Simulation summary

According to MACE-MPA-0+D3(BJ) (machine-learned potential), LiNbOsSn (F-43m) has a lowest ω_opt(Γ) (< 0 if imaginary) of 167.7 cm⁻¹. According to GFN1-xTB (tight binding), TiPt2S2Se4 (#156) (-1.5% biaxial strain in the (0001) plane) (remark: doubtful: it relaxed to a cell whose proportions differ from the given one's by over 8%) has a lowest ω_opt(Γ) (< 0 if imaginary) of -50.11 cm⁻¹.